DFT results

4H-SiC in P63mc, B on C's site next to interstitial C, 4H polytype, charge 0, spin 1/2, on the quasi-cubic site of C, about Cs symmetry, nucleus: C with 4 Si at 1.84 to 1.91 Å, 2.62 Å from the atom with the most spin, mean of 2 alike by PBEsol on HSE06 geometries (remark: this charge is never the stable one) => isotropic ¹³C hyperfine coupling a 18.2 MHz, axial ¹³C hyperfine coupling b (A∥ = a + 2b) 2.51 MHz, net spin on the atom (in its Voronoi cell) 0.027 electrons
C in No. 227, Cl_C, charge +1, spin 1, about C2v symmetry, nucleus: C with 4 C at 1.48 to 1.56 Å, 1.48 Å from the atom with the most spin, mean of 4 alike by r²SCAN on HSE06 geometries (remark: in a test radical the isotropic part was over 25% off the all-electron value) => isotropic ¹³C hyperfine coupling a -9.34 MHz, axial ¹³C hyperfine coupling b (A∥ = a + 2b) 0.51 MHz
monoclinic ZrO2 in P21/c, C on O's site next to a vacancy of O, charge +1, spin 1/2, on the O site with 4 Zr at a mean 2.21 Å and the O site with 3 Zr at a mean 2.09 Å, about C1 symmetry, nucleus: C with 4 Zr at 2.14 to 2.39 Å, part of the defect and with the most spin by HSE06 hybrid DFT (remark: this charge is never the stable one) => isotropic ¹³C hyperfine coupling a 28.0 MHz, axial ¹³C hyperfine coupling b (A∥ = a + 2b) 57.5 MHz, net spin on the atom (in its Voronoi cell) 0.692 electrons, net s spin on the atom (in its PAW sphere) 0.016 electrons, net p spin on the atom (in its PAW sphere) 0.337 electrons
HfZrO4 in Pc, C on O's site next to interstitial H, polar orthorhombic phase, Hf and Zr in alternate (001) planes, charge 0, spin 1/2, on the O site with 2 Hf and 1 Zr at a mean 2.11 Å, about C1 symmetry, nucleus: C with 1 H at 1.10 Å, 2 Hf at 2.15 to 2.29 Å and 1 Zr at 2.30 Å, part of the defect and with the most spin by r²SCAN on HSE06 geometries (remark: this charge is never the stable one; in a test radical the isotropic part was over 25% off the all-electron value) => isotropic ¹³C hyperfine coupling a 93.3 MHz, axial ¹³C hyperfine coupling b (A∥ = a + 2b) 63.6 MHz